Formula	Space group	System	Functional	Calculated band gap at the surface [eV]
InNbO4	P2/c	(11-1) surface, ending in O over O and O	r²SCAN	3.51
triclinic C24H28B2CaN16O2	#2	(011) slab, terminated by H (out of C2H2N), with CHN (out of C3H3N), half a plane of C2N2, C2H2 (out of C3H3N), H, H, C2H2, C2HN (out of C2H2N) and N beneath	r²SCAN+rVV10	3.79
double perovskite strontium yttrium ruthenate	-	(010) slab, O-terminated, with O and Sr beneath	r²SCAN	0.87
SrCd2As2	P-3m1	(0001) surface, ending in Cd over As	r²SCAN+rVV10	0.69
double perovskite Ca2ScSbO6	-	(10-1) slab, O-terminated, with O and O beneath	r²SCAN	3.04
monoclinic C8H12Cu2O8P2	#14	(011) slab, terminated by half a plane of H, with 3 H beneath	r²SCAN+rVV10	0.38
Ag2SnSiTe4	Fmm2	(110) surface, ending in Te over Te and Ag2SnSi	r²SCAN+rVV10	0.47
monoclinic diindium triselenide (In2Se3)	#9	(010) slab, InSe2-terminated, with Se beneath	r²SCAN+rVV10	1.01
monoclinic Mn2O(BO3)	#14	(10-1) slab, Mn2O3B-terminated, with O beneath	r²SCAN+U	0.55
orthorhombic Cs2Zn(N3)4	#29	(100) slab, terminated by half a plane of N, with N beneath	r²SCAN	4.24
orthorhombic yttrium orthochromite	-	(100) slab, terminated by 2 O, with Y beneath	r²SCAN+U	2.14
orthorhombic Y2HfO5	#63	(110) slab, terminated by 2 O, with O beneath	r²SCAN	4.43
orthorhombic TlSnPS4	#33	(100) slab, S-terminated, with S and Tl beneath	r²SCAN+rVV10	1.75
orthorhombic SrAg2TiS4	#23	(001) slab, Ag-terminated, with 2 S beneath	r²SCAN	0.37
CuAlTe2	I-42d	(102) surface, ending in CuAlTe2 over CuAlTe2	r²SCAN+rVV10	0.89
orthorhombic Ba2GeS4	#62	(010) slab, S-terminated, with Ba2GeS2 beneath	r²SCAN+rVV10	2.57
pyrite-type zinc disulfide	-	(110) slab, S-terminated, with Zn2S2 beneath	r²SCAN	1.60
stannite-type Cu2FeGeSe4	-	(001) slab, terminated by half a plane of Cu, with 2 Se beneath	r²SCAN	0.42
rhombohedral CaMn(BO3)2	#148	(01-12) slab, terminated by half a plane of O, with B, O, half a plane of O and CaMn beneath	r²SCAN+U	2.12
Sc2ZrMoO8	Cmmm	(112) surface, ending in O over 3 O	r²SCAN	1.93
orthorhombic tantalum(V) oxide (Ta2O5)	#51	(203) slab, terminated by 2 O, with TaO2 beneath	r²SCAN	1.64
hexagonal delafossite copper scandium oxide	-	(21-30) slab, CuO2-terminated, with 2 Sc beneath	r²SCAN	2.57
monoclinic tin niobate (SnNb2O6)	#15	(001) slab, O-terminated, with O and O beneath	r²SCAN	1.93
θ-aluminium oxide	#12	(100) slab, O-terminated, with AlO beneath	r²SCAN	5.17